CCCHCHCC* → CCHCHCC* + C* on Ir(100)
functional: rev-vdW-DF2
remark: this method missed its lab check
E_TS − E_IS, with the adsorbed reactant as initial state: 1.39 eV

gaseous Cr(CO)3(PMe3), name: tricarbonyl(trimethylphosphine)chromium
functional: ωB97M-V//ωB97X-D3(BJ)
remark: not checked against measurements; a ground state's spin is unsure
adiabatic electron affinity EA_ad: 0.80 eV

the aqueous cleavage of the Si-O bond of Si(NH2)(OH)2-OSiH3 (a cluster model of silicon oxynitride) by H2F3⁻, 3 further explicit waters, etchant at 1 mol/L, associative path
functional: ωB97M-V/C-PCM//B3LYP-D4
remark: this method missed its lab check; probably overstates the barrier, as another protonated group would leave first
Gibbs free energy barrier at 25 °C (largest rise from the reactants or any preceding minimum): 41.6 kJ mol⁻¹
log10 k (Eyring, per bond, k in s⁻¹, 25 °C, 1 M etchant): 5.5

the reaction Al(CH3)2Cl* → Al(CH3)Cl* + CH3* on Al/Ir-terminated IrAl(110) precovered with 3.9 Al per nm², 1.02 nm² cell
functional: RPBE//rev-vdW-DF2
remark: the saddle is mainly another motion than the bond's breaking; further bonds break past the saddle
saddle-point energy with respect to the gaseous reactant: -0.67 eV

wurtzite gallium nitride in P6_3mc, no. 186, S_N-Fe_Ga associate, lowest-energy configuration for each charge state
functional: HSE06
remark: not checked against measurements
ΔE_f (q = 0) at a hydrostatic volume change ΔV/V_0 = -1.5%: 262 meV
ΔE_f (q = 0) at a hydrostatic volume change ΔV/V_0 = +1.5%: -257 meV
change in defect formation energy at -2% biaxial strain in the (001) plane for charge state 0: 570 meV
change in defect formation energy at +2% biaxial strain in the (001) plane for charge state 0: -574 meV
ΔE_form (-1% strain, uniaxial stress ∥ [100], q = 0, most stable orientation): 89 meV
ΔE_form (+1% strain, uniaxial stress ∥ [100], q = 0, most stable orientation): -107 meV

amorphous oxide of In and Ga in the atomic ratio 2:1, In atom (bonded to 5 O and 1 H; to 6 O without the defect; 2.03 Å from the defect) at an O vacancy holding one H (charge +1; as H on metal; the missing O was bonded to 2 In and 1 Ga; nearest metals Ga at 1.9 Å, In at 2.1 Å, In at 2.4 Å, Ga at 3.0 Å and In at 3.1 Å)
functional: r2SCAN
remark: not checked against measurements; a learned potential made the glass; without the cell's charged background, about 0.2 eV higher per unit of positive charge; with the core hole its sign may differ
initial-state In 1s binding energy relative to the average for indium in the defect-free film: 0.42 eV
In 1s BE shift (initial state only, same atom, defective minus pristine): 0.57 eV

bare Cu(111), C atom (bonded to 3 H and C; one of 4 alike) of intact adsorbed (di-sec-butylamino)silane, coverage 1.14 per nm²
functional: r2SCAN+rVV10
interatomic distance between bonded C and H atoms: 1.09 Å
interatomic distance between bonded C atoms: 1.52 Å
vertical position with respect to the top non-H surface atom prior to adsorption: 3.8 Å

clean Ag(111) single-crystal surface, ordered monolayer of the phosphonic acid C4H11O3P (R-PO(OH)2 → RPO3* + H2, R = butyl), 3.47 molecules/nm², 1 per cell
functional: r2SCAN+rVV10 on rev-vdW-DF2 geometries
remark: not checked against measurements
grafting energy per molecule from the vapour onto the ungrafted surface (favourable when negative): -0.50 eV
Φ_bare: 4.51 eV